Simulation summary

The (V(Al) + N(O)) complex in θ-Al2O3 [C2/m, monoclinic] (q = -1, S = 1/2, Al site (4 O neighbors, d_avg = 1.77 Å) and O site (3 Al neighbors, d_avg = 1.79 Å), point group ~C1) was studied in DD-PBE0 on HSE06 geometries (remark: this charge is never the stable one), where its total net spin on aluminum atoms equals 0.03 electrons, its total net spin on nitrogen atoms equals 0.60 electrons and its total net spin on oxygen atoms equals 0.37 electrons. Within PBEsol on HSE06 geometries, the Hf(Al) defect in wurtzite AlN [P63mc, hexagonal] (charge q = -1, electron spin 1, symmetry ≈ Cs) (remark: the ground state is unsure) is found to have a total net spin on aluminum atoms of 0.73 electrons, a total net spin on hafnium atoms of 0.61 electrons and a total net spin on nitrogen atoms of 0.66 electrons.